Computed values

| Formula | Symmetry | System | Method | Result |
|---|---|---|---|---|
| Fe4Ni | I4/mmm, #139 | (0 0 1)-oriented surface, t_film = 14.2 Å | revPBE | density of states within about 0.2 eV of the Fermi energy 0.964 states/eV per atom; spin polarization near E_F -69.22 %; maximum spin magnetic moment on a single atom 3.038 μB |
| ordered TaAs1.5P0.5 | Cm, #8 | (0 1 0)-oriented surface, t_film = 5.0 Å | PBEsol | work function φ 4.53 eV |